Ga2Al2As3P (Fmm2) by DFT (PBEsol) => mean As–neighbor distance (4 nearest neighbors) 2.451 Å
In3Ga3AsP5 (Cm) by DFT (PBEsol) => mean As–neighbor distance (4 nearest neighbors) 2.530 Å, mean P–neighbor distance (4 nearest neighbors) 2.458 Å
Zn2Ge2AsP3 (C2) by r2SCAN meta-GGA => mean As–neighbor distance (4 nearest neighbors) 2.432 Å, mean P–neighbor distance (4 nearest neighbors) 2.351 Å
Al6As2PSb3 (Cm) by DFT (PBEsol) => mean As–neighbor distance (4 nearest neighbors) 2.516 Å, mean P–neighbor distance (4 nearest neighbors) 2.433 Å
Al4AsPSb2 (Pm) by DFT (PBE) => mean As–neighbor distance (4 nearest neighbors) 2.502 Å, mean P–neighbor distance (4 nearest neighbors) 2.432 Å
NbAsO5 (niobium oxide arsenate) (P4/nmm) by DFT (PBE) (remark: doubtful) => mean As–neighbor distance (4 nearest neighbors) 1.703 Å
Ga6As3PN2 (P1) by DFT (PBEsol) => mean As–neighbor distance (4 nearest neighbors) 2.440 Å
In4Ga2Al2SbAs7 (Amm2) by DFT (PBEsol) => mean As–neighbor distance (4 nearest neighbors) 2.555 Å